Computed values

formula & case & theory & magnetic moment within the Re's atomic spheres (at 167.72 fs) [μB] & magnetic moment within the Re's atomic spheres (at 215.72 fs) [μB] & magnetic moment within the Re's atomic spheres (at 275.72 fs) [μB] \\
\hline
bare Re(0001) & recoil ejection of Re from the surface, kick along the outward normal to the Re atom, which has 9 Re-Re bonds to the surface and is outermost, 0.79 nm² cell at 0 K, one trajectory after a recoil of 11.34 eV & r2SCAN molecular dynamics & 4.71 & 4.69 & 4.67 \\